Calculated properties

According to DD-RSH-CAM, the Ir$_\text{Y}$ defect in cubic Y$_{2}$O$_{3}$ (space group Ia$\bar{3}$) (on the 8a site with 6 O neighbours at a mean 2.28 Å) (remark: spin-orbit coupling matters here, and is left out; less sure for a partly filled d or f shell; the carriers may be the host's own; a charge may not be stable; the host's gap may be too wide) has a transition level above valence band (-3/-4) of 6.45 eV and a transition level below conduction band (-3/-4) of 0.63 eV.
At the HSE06-D3(BJ)//r2SCAN+rVV10 level, the reaction MeOH → OMe* + H* (dissociative adsorption) on anatase TiO$_{2}$(101), bare (1.16 nm² cell) shows a computed gap of the thin slab with its surface states (before the step) of 4.04 eV, a highest occupied level of the slab (before the step, relative to vacuum) of -8.58 eV, a lowest unoccupied level of the slab (before the step, relative to vacuum) of -4.55 eV, a computed gap of the thin slab with its surface states (at the transition state) of 3.62 eV and a computed gap of the thin slab with its surface states (with the products adsorbed) of 3.75 eV.